First-principles data

Ga2CS (No. 160), -1% [0001] uniaxial strain
functional: HSE06@PBE
calculated energy band gap: 1.73 eV

HfCoNiSi2 (No. 119), +1% [110] uniaxial strain
functional: PET-OMat-S (machine-learned potential)
E_strained − E_unstrained: 0.942 meV atom⁻¹
longitudinal stress in uniaxial tension (+) or compression (−): 2.132 GPa

ordered Mg3Sb1.5As0.5 (No. 166)
functional: r²SCAN
directionally averaged hole effective mass (harmonic mean): 0.380 m₀

zinc-blende GaN
functional: GGA-PBEsol
heat of formation: -0.58 eV/atom
expt.: GaN (P63mc): formation enthalpy = -37.7 kcal/mol (N2 equilibrium pressure)

Ba2F2ClI (No. 99), +1% [110] uniaxial strain
functional: PET-OMat-S (machine-learned potential)
V/N: 28.8 Å³/atom

MnPdCoCu5 (No. 25)
functional: PET-OMat-S (machine-learned potential)
heat of formation: 0.03 eV/atom

LaBiLu2O6 (No. 164)
functional: SevenNet-0 (machine-learned potential)
B0: 136 GPa

SrCaZrTiO6 (No. 216)
functional: SCAN
remark: doubtful: it includes the strain energy of another functional's geometry
heat of formation: -3.52 eV/atom

B2 CoAl (Pm-3m)
functional: GGA-PBEsol
unit-cell parameter a: 2.823 angstrom
crystallographic density Dx: 6.344 g/cm³
avg. NN distance rNN: 2.444 angstrom
shortest Al–neighbor distance in the first coordination shell: 2.444 angstrom
maximum first-shell bond length around aluminum: 2.444 angstrom
expt.: a = 2.864 Å (β, CsCl type), density = 6.14 g/cm³ (B2, from lattice parameters)

RuPdSn8 (I-4c2)
functional: vdW-DF-cx
calculated energy band gap: 0.00 eV

ordered Sn0.5Si0.5C (No. 115), in the GeSiC2 lattice
functional: GGA-PBEsol
calculated minimum direct energy gap: 2.268 eV

ZnO (No. 216)
functional: HSE06@PBE
calculated energy band gap: 2.36 eV
expt.: band gap = 3.27 eV (zinc blende)

RuNiSi2 (No. 4)
functional: optB88-vdW
remark: doubtful: it includes the strain energy of another functional's geometry
heat of formation: -0.44 eV/atom

Hf2Ni3Si4 (No. 64), +2% (001) biaxial strain
functional: optB88-vdW
N(E) within ~0.4 eV of EF: 0.426 states/eV per atom
E_strained − E_unstrained: 10.02 meV atom⁻¹
mean in-plane stress (negative in compression): 5.530 GPa

SnZrSe2Te2, nanosheet, under an in-plane biaxial strain of -1.2%
functional: GGA-PBE
avg. NN distance rNN: 2.781 angstrom
vertical distance between the top and bottom atoms: 3.789 angstrom
shortest Te–neighbor distance in the first coordination shell: 2.908 angstrom
maximum first-shell bond length around tellurium: 3.015 angstrom

B2 FeRh, -3% (001) biaxial strain
functional: GGA-PBEsol
lowest Γ-point phonon frequency excluding acoustic modes (imaginary reported as negative): 205.2 cm^-1

MgHgS2 (P-4m2)
functional: r²SCAN
effective mass of electrons: 0.18 m₀

FeSe (P4/nmm)
functional: LDA
remark: doubtful: it includes the strain energy of another functional's geometry
heat of formation: -0.18 eV/atom
expt.: formation enthalpy = -75.3 kJ/mol, or -0.39 eV/atom (298 K)

NiCu (No. 187)
functional: LDA
heat of formation: 0.01 eV/atom

Mo3AlC2 (P63/mmc), -2.4% biaxial strain in the (0001) plane
functional: r²SCAN
V/N: 12.1 Å³/atom

RuVO4 (No. 14), biaxially strained by +2% in the (001) plane, cell otherwise fixed
functional: PET-OMAD-S (machine-learned potential)
E_strained − E_unstrained: 13.97 meV atom⁻¹
mean in-plane stress (negative in compression): 11.90 GPa

Zn4TeO7 (No. 216)
functional: LDA
remark: doubtful
unit-cell parameter a: 8.430 angstrom

Pb3Si5 (R3m)
functional: r²SCAN
N(E) within ~0.2 eV of EF: 0.074 states/eV per atom

Al2PAs (Cm), +1.6% biaxial strain in the (001) plane, other dimensions held
functional: HSE06@PBE
calculated energy band gap: 2.18 eV

NaGe3P3 (No. 26)
functional: GGA-PBEsol
remark: doubtful: it includes the strain energy of another functional's geometry
heat of formation: -0.17 eV/atom

RePdAgIn (No. 216), in the MnPdAgIn lattice
functional: GGA-PBEsol
lowest Γ-point phonon frequency excluding acoustic modes (imaginary reported as negative): 108.0 cm^-1

ordered Ti0.5Zr0.5O2 (No. 65)
functional: GGA-PBEsol
total energy with respect to the R-3m structure: -89.57 meV atom⁻¹

BaSrZr2O6 (No. 121)
functional: GGA-PBEsol
heat of formation: -3.37 eV/atom

double perovskite Cs2AgAsCl6, uniaxially strained by +2.4% along [001], zero transverse strain
functional: GGA-PBEsol
calculated energy band gap: 1.05 eV

WTiSi2 (No. 26), uniaxially strained by +1.5% along [010], zero transverse strain
functional: PET-OMat-S (machine-learned potential)
E_strained − E_unstrained: 3.893 meV atom⁻¹
longitudinal stress in uniaxial tension (+) or compression (−): 5.700 GPa

Al3NPAs (Imm2)
functional: PBEsol+D3(BJ)
remark: doubtful: it includes the strain energy of another functional's geometry
heat of formation: -0.59 eV/atom

K6S2HCl (No. 5)
functional: PET-OMat-S (machine-learned potential)
V/N: 39.2 Å³/atom